First-principles data

1. low-density amorphous InGaZnO4 (5.24 g/cm³), In atom (neighbours O at 2.10, 2.10, 2.12, 2.19 and 2.23 Å; nearest metal Zn at 2.98 Å; 3.66 Å from the defect) at an O vacancy holding one H (charge 0; as H on metal; the missing O was bonded to 1 In, 1 Ga and 1 Zn; nearest metals Zn at 1.9 Å, In at 2.3 Å, Ga at 3.2 Å, In at 3.7 Å and In at 3.8 Å): LAK on r2SCAN geometries (remark: a learned potential made the glass; it may ionize in a larger cell; this form is never the stable one in HSE06) s-channel spin population in the atom's projector augmented-wave sphere 0.015 electrons, n_p↑ − n_p↓ within the atomic PAW sphere 0.003 electrons, d-orbital spin population in the atom's PAW sphere 0.000 electrons
2. amorphous ternary oxide containing indium and zinc in a mole ratio of 1 to 2, Zn atom (neighbours O at 2.00, 2.02, 2.16, 2.25 and 2.25 Å; H at 1.77 Å; nearest metal Zn at 2.88 Å; 1.77 Å from the defect) at an O vacancy holding two H (charge +1; as two H on metals; the missing O was bonded to 2 In and 2 Zn; nearest metals Zn at 1.9 Å, In at 2.1 Å, In at 2.3 Å, Zn at 3.0 Å and Zn at 3.4 Å): HSE06 on r2SCAN geometries (remark: a learned potential made the glass; this form is never the stable one in HSE06) s-channel spin population in the atom's projector augmented-wave sphere -0.004 electrons, n_p↑ − n_p↓ within the atomic PAW sphere 0.005 electrons, d-orbital spin population in the atom's PAW sphere 0.052 electrons
3. amorphous ternary oxide containing indium and zinc in a mole ratio of 1 to 1, Zn atom (neighbours O at 1.93, 1.99 and 1.99 Å; nearest metal Zn at 2.83 Å; 1.96 Å from the defect) at an O vacancy (charge +1; the missing O was bonded to 1 In and 2 Zn; nearest metals Zn at 1.7 Å, Zn at 2.0 Å, In at 2.4 Å, In at 3.4 Å and Zn at 3.6 Å): HSE06 on r2SCAN geometries (remark: a learned potential made the glass; the structure isn't a minimum in HSE06; it may ionize in a larger cell; this form is never the stable one in HSE06) s-channel spin population in the atom's projector augmented-wave sphere 0.045 electrons, n_p↑ − n_p↓ within the atomic PAW sphere 0.047 electrons, d-orbital spin population in the atom's PAW sphere 0.007 electrons
4. Ga2O3 with an amorphous structure, Ga atom (neighbours O at 1.87, 1.88, 1.89 and 2.28 Å; H at 1.69 Å; nearest metal Ga at 2.83 Å; 1.69 Å from the defect) at an O vacancy holding one H (charge 0; as H on metal; the missing O was bonded to 3 Ga; nearest metals Ga at 1.7 Å, Ga at 2.0 Å, Ga at 2.2 Å, Ga at 3.0 Å and Ga at 3.4 Å): LAK on r2SCAN geometries (remark: a learned potential made the glass; this form is never the stable one in HSE06) s-channel spin population in the atom's projector augmented-wave sphere 0.037 electrons, n_p↑ − n_p↓ within the atomic PAW sphere 0.038 electrons, d-orbital spin population in the atom's PAW sphere 0.008 electrons
5. amorphous Ga-Zn oxide (Ga:Zn = 1:2), Zn atom (neighbours O at 1.97, 1.98, 2.01, 2.15 and 2.36 Å; nearest metal Zn at 2.76 Å; 4.82 Å from the defect) at interstitial H (charge 0; as a hydroxyl; nearest metals Ga at 2.4 Å, Zn at 2.5 Å, Ga at 2.6 Å, Zn at 2.7 Å and Zn at 2.8 Å): HSE06 on r2SCAN geometries (remark: a learned potential made the glass; this form is never the stable one in HSE06) s-channel spin population in the atom's projector augmented-wave sphere 0.003 electrons, n_p↑ − n_p↓ within the atomic PAW sphere 0.002 electrons, d-orbital spin population in the atom's PAW sphere 0.001 electrons
6. amorphous In-Ga-Zn oxide (In:Ga:Zn = 5:1:6), Zn atom (neighbours O at 1.96, 1.97, 1.98 and 2.11 Å; H at 1.74 Å; nearest metal Zn at 2.90 Å; 1.74 Å from the defect) at interstitial H (charge 0; as H on metal; nearest metals Zn at 1.7 Å, In at 2.5 Å, Zn at 3.1 Å, In at 3.1 Å and In at 3.3 Å): HSE06 on r2SCAN geometries (remark: a learned potential made the glass; the structure isn't a minimum in HSE06; this form is never the stable one in HSE06) s-channel spin population in the atom's projector augmented-wave sphere -0.018 electrons, n_p↑ − n_p↓ within the atomic PAW sphere -0.003 electrons, d-orbital spin population in the atom's PAW sphere 0.071 electrons
7. amorphous In-Ga-Zn oxide (In:Ga:Zn = 4:1:1), In atom (neighbours O at 2.07, 2.17, 2.21 and 2.24 Å; nearest metal Zn at 2.91 Å; 2.64 Å from the defect) with the most spin in its sphere at an O vacancy (charge +1; the missing O was bonded to 3 In and 2 Zn; nearest metals In at 2.4 Å, Zn at 2.4 Å, In at 2.5 Å, Zn at 2.5 Å and In at 2.6 Å): r2SCAN (remark: a learned potential made the glass; it may ionize in a larger cell; this form is never the stable one in HSE06) s-channel spin population in the atom's projector augmented-wave sphere 0.117 electrons, n_p↑ − n_p↓ within the atomic PAW sphere 0.062 electrons, d-orbital spin population in the atom's PAW sphere 0.002 electrons
8. amorphous ternary oxide containing indium and zinc in a mole ratio of 5 to 1, O atom (neighbours In at 2.03 Å (which has 5 O), In at 2.08 Å (6 O), In at 2.13 Å (6 O); H at 2.20 Å; 2.2 Å from the defect) at interstitial H (charge 0; as H on metal; nearest metals In at 2.0 Å, In at 2.1 Å, Zn at 3.1 Å, In at 3.2 Å and In at 3.5 Å): r2SCAN (remark: a learned potential made the glass; the structure isn't a minimum in HSE06; this form is never the stable one in HSE06) s-channel spin population in the atom's projector augmented-wave sphere 0.006 electrons, n_p↑ − n_p↓ within the atomic PAW sphere 0.172 electrons
9. amorphous ternary oxide containing gallium and zinc in a mole ratio of 2 to 1, Zn atom (neighbours O at 1.94, 1.99, 2.02 and 2.02 Å; nearest metal Zn at 2.89 Å; 4.64 Å from the defect) at an O vacancy (charge +1; the missing O was bonded to 2 Ga and 1 Zn; nearest metals Ga at 1.5 Å, Zn at 2.3 Å, Ga at 2.4 Å, Ga at 3.0 Å and Ga at 3.1 Å): LAK on r2SCAN geometries (remark: a learned potential made the glass; this form is never the stable one in HSE06) s-channel spin population in the atom's projector augmented-wave sphere 0.003 electrons, n_p↑ − n_p↓ within the atomic PAW sphere 0.002 electrons, d-orbital spin population in the atom's PAW sphere 0.002 electrons
10. amorphous 2:1:2 indium-gallium-zinc oxide, Zn atom (neighbours O at 1.90, 1.90 and 1.90 Å; H at 1.82 Å; nearest metal Zn at 3.02 Å; 1.82 Å from the defect) at interstitial H (charge 0; as H on metal; nearest metals Zn at 1.7 Å, Zn at 1.8 Å, In at 2.9 Å, In at 3.3 Å and In at 3.5 Å): HSE06 on r2SCAN geometries (remark: a learned potential made the glass; the structure isn't a minimum in HSE06; this form is never the stable one in HSE06) s-channel spin population in the atom's projector augmented-wave sphere -0.005 electrons, n_p↑ − n_p↓ within the atomic PAW sphere 0.016 electrons, d-orbital spin population in the atom's PAW sphere 0.036 electrons
11. amorphous In-Ga-Zn oxide (In:Ga:Zn = 3:1:1), Zn atom (neighbours O at 2.03, 2.03, 2.04 and 2.09 Å; nearest metal Zn at 3.14 Å; 4.59 Å from the defect) at an O vacancy (charge +1; the missing O was bonded to 2 In and 1 Ga; nearest metals Ga at 1.8 Å, In at 2.0 Å, In at 2.9 Å, In at 3.3 Å and Zn at 3.3 Å): r2SCAN (remark: a learned potential made the glass; this form is never the stable one in HSE06) s-channel spin population in the atom's projector augmented-wave sphere 0.009 electrons, n_p↑ − n_p↓ within the atomic PAW sphere 0.006 electrons, d-orbital spin population in the atom's PAW sphere 0.002 electrons
12. amorphous ternary oxide containing gallium and zinc in a mole ratio of 1 to 5, Zn atom (neighbours O at 1.83, 1.91 and 1.96 Å; nearest metal Zn at 2.94 Å; 2.34 Å from the defect) at an O vacancy (charge +1; the missing O was bonded to 5 Zn; nearest metals Zn at 2.2 Å, Zn at 2.2 Å, Zn at 2.3 Å, Zn at 2.4 Å and Zn at 2.7 Å): r2SCAN (remark: a learned potential made the glass; it may ionize in a larger cell; this form is never the stable one in HSE06) s-channel spin population in the atom's projector augmented-wave sphere 0.003 electrons, n_p↑ − n_p↓ within the atomic PAW sphere 0.003 electrons, d-orbital spin population in the atom's PAW sphere 0.008 electrons
13. amorphous 4:2:3 indium-gallium-zinc oxide, In atom (neighbours O at 2.10, 2.11, 2.13, 2.24 and 2.25 Å; nearest metal Zn at 3.06 Å; 2.46 Å from the defect) at an O vacancy (charge +1; the missing O was bonded to 1 In, 1 Ga and 1 Zn; nearest metals Ga at 1.9 Å, Zn at 2.4 Å, In at 2.5 Å, Zn at 2.9 Å and In at 3.5 Å): HSE06 on r2SCAN geometries (remark: a learned potential made the glass; it may ionize in a larger cell; this form is never the stable one in HSE06) s-channel spin population in the atom's projector augmented-wave sphere 0.005 electrons, n_p↑ − n_p↓ within the atomic PAW sphere 0.003 electrons, d-orbital spin population in the atom's PAW sphere 0.002 electrons
14. amorphous ternary oxide containing gallium and zinc in a mole ratio of 5 to 1, H atom (neighbours Ga at 1.57 Å (which has 3 O), Ga at 2.08 Å (4 O); nearest O at 2.53 and 2.67 Å) at an O vacancy holding one H (charge 0; as H on metal; the missing O was bonded to 3 Ga; nearest metals Ga at 1.7 Å, Ga at 2.2 Å, Ga at 2.4 Å, Ga at 3.1 Å and Zn at 3.5 Å): LAK on r2SCAN geometries (remark: a learned potential made the glass; this form is never the stable one in HSE06) s-channel spin population in the atom's projector augmented-wave sphere 0.031 electrons
15. amorphous 1:3:2 indium-gallium-zinc oxide, In atom (neighbours O at 2.08, 2.08, 2.14, 2.31 and 2.31 Å; nearest metal Zn at 3.17 Å; 4.2 Å from the defect) at an O vacancy (charge +1; the missing O was bonded to 2 In and 2 Zn; nearest metals In at 1.9 Å, In at 2.3 Å, Zn at 2.3 Å, Zn at 2.4 Å and Zn at 3.4 Å): r2SCAN (remark: a learned potential made the glass; this form is never the stable one in HSE06) s-channel spin population in the atom's projector augmented-wave sphere 0.014 electrons, n_p↑ − n_p↓ within the atomic PAW sphere 0.005 electrons, d-orbital spin population in the atom's PAW sphere 0.000 electrons
16. amorphous 2:3:1 indium-gallium-zinc oxide, Ga atom (neighbours O at 1.86, 1.87 and 1.93 Å; nearest metal Ga at 3.04 Å; 1.7 Å from the defect) with the most spin in its sphere at an O vacancy (charge +1; the missing O was bonded to 1 In and 2 Ga; nearest metals Ga at 1.7 Å, In at 2.1 Å, Ga at 2.6 Å, Ga at 2.6 Å and Ga at 3.4 Å): LAK on r2SCAN geometries (remark: a learned potential made the glass; this form is never the stable one in HSE06) s-channel spin population in the atom's projector augmented-wave sphere 0.134 electrons, n_p↑ − n_p↓ within the atomic PAW sphere 0.109 electrons, d-orbital spin population in the atom's PAW sphere 0.005 electrons
17. amorphous ternary oxide containing indium and zinc in a mole ratio of 1 to 3, Zn atom (neighbours O at 1.90, 1.99 and 2.05 Å; nearest metal Zn at 2.66 Å; 2.17 Å from the defect) with the most spin in its sphere at an O vacancy (charge +1; the missing O was bonded to 1 In and 3 Zn; nearest metals Zn at 2.0 Å, Zn at 2.2 Å, In at 2.4 Å, Zn at 2.8 Å and Zn at 3.4 Å): LAK on r2SCAN geometries (remark: a learned potential made the glass; it may ionize in a larger cell; this form is never the stable one in HSE06) s-channel spin population in the atom's projector augmented-wave sphere 0.073 electrons, n_p↑ − n_p↓ within the atomic PAW sphere 0.059 electrons, d-orbital spin population in the atom's PAW sphere -0.008 electrons
18. amorphous Ga-Zn oxide (Ga:Zn = 1:1), Zn atom (neighbours O at 1.94, 1.98, 2.06 and 2.10 Å; nearest metal Zn at 2.60 Å; 4.74 Å from the defect) at an O vacancy (charge +1; the missing O was bonded to 1 Ga and 2 Zn; nearest metals Ga at 1.8 Å, Zn at 2.1 Å, Zn at 2.2 Å, Ga at 2.9 Å and Ga at 3.3 Å): HSE06 on r2SCAN geometries (remark: a learned potential made the glass; this form is never the stable one in HSE06) s-channel spin population in the atom's projector augmented-wave sphere 0.002 electrons, n_p↑ − n_p↓ within the atomic PAW sphere 0.001 electrons, d-orbital spin population in the atom's PAW sphere 0.001 electrons
19. amorphous 2:1:3 indium-gallium-zinc oxide, H atom (neighbours Zn at 1.62 Å (which has 3 O), Zn at 1.71 Å (3 O); nearest O at 2.58 and 2.71 Å) at an O vacancy holding one H (charge 0; as H on metal; the missing O was bonded to 2 In and 2 Zn; nearest metals Zn at 1.9 Å, In at 2.0 Å, Zn at 2.0 Å, In at 2.5 Å and In at 3.5 Å): HSE06 on r2SCAN geometries (remark: a learned potential made the glass; it may ionize in a larger cell; this form is never the stable one in HSE06) s-channel spin population in the atom's projector augmented-wave sphere 0.016 electrons
20. amorphous ternary oxide containing indium and gallium in a mole ratio of 2 to 1, Ga atom (neighbours O at 1.85, 1.90, 1.93, 1.94 and 2.02 Å; nearest metal In at 3.02 Å; 2.66 Å from the defect) at interstitial H (charge 0; as H on metal; nearest metals In at 2.1 Å, Ga at 2.7 Å, In at 2.8 Å, In at 3.2 Å and Ga at 3.2 Å): r2SCAN (remark: a learned potential made the glass; the structure isn't a minimum in HSE06; this form is never the stable one in HSE06) s-channel spin population in the atom's projector augmented-wave sphere -0.002 electrons, n_p↑ − n_p↓ within the atomic PAW sphere -0.003 electrons, d-orbital spin population in the atom's PAW sphere 0.000 electrons
21. amorphous 1:1:2 indium-gallium-zinc oxide, In atom (neighbours O at 2.11, 2.11, 2.19, 2.23 and 2.32 Å; nearest metal Zn at 2.95 Å; 2.37 Å from the defect) at an O vacancy (charge +1; the missing O was bonded to 3 In and 1 Zn; nearest metals In at 2.0 Å, Zn at 2.0 Å, In at 2.4 Å, In at 2.8 Å and Zn at 3.7 Å): r2SCAN (remark: a learned potential made the glass; this form is never the stable one in HSE06) s-channel spin population in the atom's projector augmented-wave sphere 0.011 electrons, n_p↑ − n_p↓ within the atomic PAW sphere 0.009 electrons, d-orbital spin population in the atom's PAW sphere 0.003 electrons
22. amorphous 1:3:6 indium-gallium-zinc oxide, Zn atom (neighbours O at 1.93, 1.97 and 2.06 Å; nearest metal Ga at 2.97 Å; 1.91 Å from the defect) at an O vacancy (charge +1; the missing O was bonded to 1 Ga and 3 Zn; nearest metals Ga at 1.8 Å, Zn at 1.9 Å, Zn at 2.3 Å, Zn at 2.7 Å and Zn at 3.0 Å): HSE06 on r2SCAN geometries (remark: a learned potential made the glass; this form is never the stable one in HSE06) s-channel spin population in the atom's projector augmented-wave sphere 0.031 electrons, n_p↑ − n_p↓ within the atomic PAW sphere 0.038 electrons, d-orbital spin population in the atom's PAW sphere 0.011 electrons
23. amorphous In-Zn oxide (In:Zn = 1:5), H atom (neighbours Zn at 1.67 Å (which has 3 O), Zn at 1.68 Å (3 O); nearest O at 2.27 and 2.49 Å) at interstitial H (charge 0; as H on metal; nearest metals Zn at 1.7 Å, Zn at 1.7 Å, In at 2.8 Å, Zn at 3.0 Å and In at 3.0 Å): r2SCAN (remark: a learned potential made the glass; the structure isn't a minimum in HSE06; this form is never the stable one in HSE06) s-channel spin population in the atom's projector augmented-wave sphere 0.066 electrons
24. amorphous 2:1:1 indium-gallium-zinc oxide, H atom (neighbours Zn at 1.80 Å (which has 4 O), Zn at 1.90 Å (4 O), In at 2.02 Å (5 O); nearest O at 2.21 and 2.33 Å) with the most spin in its sphere at interstitial H (charge 0; as H on metal; nearest metals Zn at 1.8 Å, Zn at 1.9 Å, In at 2.0 Å, Zn at 2.4 Å and Ga at 3.2 Å): r2SCAN (remark: a learned potential made the glass; this form is never the stable one in HSE06) s-channel spin population in the atom's projector augmented-wave sphere 0.193 electrons